DFT results

TaPt₆Sb [P4/mmm] by GGA-PBEsol -> lowest optical phonon at the zone centre (negative if imaginary) 14.64 cm⁻¹
Cd₃Hg₂S₅ [Imm2], biaxially strained by +1.5% in the (001) plane, cell otherwise fixed by r²SCAN -> hole mass (harmonic mean over directions) 0.234 m_e, energy relative to the unstrained cell 3.918 meV/atom, mean in-plane stress, positive in tension 1.771 GPa